ωB97X-D3(BJ) predicts that gaseous ZrO(OH)⁺ (singlet, cation of: hydroxooxozirconium) has a zero point energy (ZPE) of 0.440 eV. LAK on r²SCAN geometries gives a Ga atom (neighbours O at 1.82, 1.82, 1.86 and 1.87 Å; nearest metal Zn at 3.05 Å; 2.47 Å from the defect) at interstitial H (charge +1; as a hydroxyl; nearest metals Ga at 2.5 Å, Zn at 2.5 Å, Zn at 2.5 Å, Zn at 2.6 Å and Ga at 3.0 Å) in amorphous InGaZnO4 (remark: such values missed their lab check; a learned potential made the glass) a C_Q(⁷¹Ga) of -17.8 MHz and a quadrupolar asymmetry of 0.08. r²SCAN+rVV10 gives the reaction MoO2Cl2 → MoO2Cl* + Cl* on OH-terminated a-WO3 (4.1 OH/nm²) as a model for tungsten native oxide (A = 1.46 nm² per cell) (remark: not checked against measurements; one patch of a glass that a learned potential made) a ΔE_rxn (separated reactants → adsorbed products) of -0.58 eV. HSE06 on r²SCAN+rVV10 geometries gives a free-standing (011) slab of monoclinic (P21/c) HfO2 with 8 cation layers (after replacement of 3 O with 3 NH per 37 Å² on each of the two surfaces) (remark: not checked against measurements; sensitive to the arrangement of H; the k-mesh can miss a band edge) an electron affinity E_vac − E_C (bulk E_C, avg. of both faces) of 0.55 eV. PBE0-D3(BJ)//ωB97X-D3(BJ) predicts that the gas-phase ion-pair formation e⁻ + Ge2H4 → GeH2⁺ (as loosely held pieces) + GeH2⁻ + e⁻ (parent molecule: digermene) (remark: not checked against measurements) has a thermochemical threshold E_th(0 K) of 9.59 eV. r²SCAN+rVV10 predicts that the band of the rock of CH3 bonded to C (mixed with the rock of CH3 bonded to N; rock of CH2 bonded to C and N; the highest in wavenumber of 4 such; one mode per cell) at the reacting site after the step N-H* + Hf(NEtMe)4 → N-Hf(NEtMe)3* + HNEtMe on α-cristobalite SiO2(101) surface with 4.9 NH2/nm² (in-plane cell area of 1.6 nm²) (remark: such values missed their lab check in r2SCAN+rVV10; one of several forms of this termination; the product may have lower forms) has a harmonic vibrational wavenumber ν̃ of 1224 cm^-1. DFT-LDA predicts that rutile TiO2 with 2 Sc for Ti and 1 O vacancy in 8 formula units (lowest arrangement found, stress-free, space group Imm2, the ideal rutile cell's axes a ≤ b, single domain at 0 K and fixed strain) (remark: the same calculation in r2SCAN+rVV10 missed its lab check; undoped rutile TiO2 comes out much too soft) has an average static permittivity ⟨ε_s⟩ of 37.6, an ε_s along a of 37.0, a static dielectric tensor component ε_bb of 37.0 and a zero-frequency relative permittivity for E ∥ c of 39.0. hybrid DFT (HSE06) gives O vacancy with 2 added H atoms near the amorphous Al2O3/amorphous InGaZnO4 interface (5.1 Å into the a-Al2O3 from interface 2) (remark: one site in one model; includes a wider rearrangement of the stack; a lower structure may be missing; the passivant doesn't stay bonded at the defect; an unsure charge correction; not checked against measurements) a binding energy of 2 H relative to free atoms (positive = bound), with the Fermi level at the valence band maximum of amorphous InGaZnO4 of 10.50 eV, an E_b relative to 2 free H atoms (positive if bound), E_F at midgap of a-InGaZnO4 of 7.88 eV and a total binding energy with respect to 2 isolated H atoms (positive = stable), Fermi level at the a-InGaZnO4 conduction band edge of 5.25 eV. hybrid DFT (HSE06) gives tantalum at an interstitial site in diamond cubic silicon (charge +2, spin 3/2, about Td symmetry, nucleus: Ta with 10 Si at 2.49 to 2.79 Å, part of the defect and with the most spin) (remark: sensitive to the k-mesh) an atomic spin population (Voronoi partitioning) of 1.140 electrons, a N_s↑ − N_s↓ in the atom's PAW sphere of 0.166 electrons, a site-projected net spin of p character (PAW sphere) of 0.001 electrons, a d-orbital spin population in the atom's PAW sphere of 0.936 electrons and a N_f↑ − N_f↓ in the atom's PAW sphere of -0.001 electrons. transition-state theory on ωB97M(2)//PBE0-D3(BJ) gives the gas-phase reaction InMe2(OiPr) + H2O → InMe2(OH) + iPrOH (remark: not checked against measurements; the saddle lies below the separated products; the reactants first form a complex; the barrier from the reactants' complex may be much higher) a log10 of the rate per molecule in s⁻¹ at a co-reactant partial pressure of 100 Pa and 300 °C of 6.6 and a log10 of the rate per molecule in s⁻¹ at a co-reactant partial pressure of 100 Pa and 400 °C of 5.9. r²SCAN + Landauer transport gives Ni substituting for Al at the Σ3 (112)[1-10] symmetric tilt grain boundary in CsCl-type RuAl (2.29 solute atoms per nm²) (remark: this method missed its lab check on pure metals' clean boundaries; a lower, rearranged form isn't counted; may not be converged) an excess specific resistance relative to the clean boundary of 0.264 fΩ m², a RA product of 0.919 fΩ m², a mean electron reflection probability of 55.7 % and a Landauer conductance per unit cross-sectional area of 0.6059 ×10¹⁵ S/m². PBEsol + Boltzmann transport with a constant mean free path gives L12 Ag3Mg (relaxed using the r2SCAN functional) (remark: the same calculation in r2SCAN missed its lab check) a weak-field ordinary Hall coefficient at 295 K of -0.363 ×10⁻¹⁰ m³/C. ωB97M-V//ωB97X-D3(BJ) gives the product complex of the gas-phase silylation NbI5 + Si2H6 → Nb(SiH3)I4 + SiH3I (singlet) (remark: not checked against measurements) an enthalpy relative to the separated reactants at 298 K of -26.7 kJ/mol. transition-state theory on ωB97M-V//PBE0-D3(BJ) predicts that the gas-phase reaction Pt(MeCp)Me3 + H2 → PtHMe3 + MeCpH (remark: not checked against measurements; oxidative addition wasn't searched) has a log10 of the rate per molecule in s⁻¹ at a co-reactant partial pressure of 100 Pa and 200 °C of -14.9, a log10 of the rate per molecule in s⁻¹ at a co-reactant partial pressure of 100 Pa and 300 °C of -11.6 and a log10 of the rate per molecule in s⁻¹ at a co-reactant partial pressure of 100 Pa and 400 °C of -9.3. DFT (r2SCAN) predicts that a Ga atom (bonded to 4 O; 3.77 Å from the defect) at an O vacancy (charge +2; the missing O was bonded to 1 In and 3 Zn; nearest metals Zn at 2.0 Å, Zn at 2.0 Å, Zn at 2.3 Å, In at 2.4 Å and In at 3.3 Å) in amorphous multicomponent oxide with In, Ga and Zn cations in a mole ratio of 1:1:2 (remark: such values missed their lab check; a learned potential made the glass; includes a lasting rearrangement of the glass) has a C_Q(⁷¹Ga) of -3.0 MHz and a quadrupolar asymmetry of 0.51. hybrid DFT (HSE06) predicts that polar orthorhombic (Pca21) HfO2 with Mg on 6.25% of the cation sites and compensating vacancies on 3.12% of the O sites (stress-free, one quasi-random Hf30Mg2O62 cell, single domain, axis 1 the long one and 3 along the polarization as counted from fluorite) (remark: not checked against measurements) has a stiffness coefficient C11 of 355 GPa, a stiffness coefficient C22 of 395 GPa, a stiffness coefficient C33 of 407 GPa, a stiffness coefficient C23 of 129 GPa, a stiffness coefficient C13 of 103 GPa and a stiffness coefficient C12 of 135 GPa.